DFT results

Sc5AsTe5 (space group C2/m), (100) surface, 6.0 Å film by SOGGA (remark: doubtful: it includes the strain energy of another functional's geometry) → surface energy 1.12 J/m2
Ca$_{2}$Mg$_{5}$Y(100) surface (space group I4/mmm, no. 139), 8.0 Å film by DFT (PBEsol) → surface energy 0.76 J/m2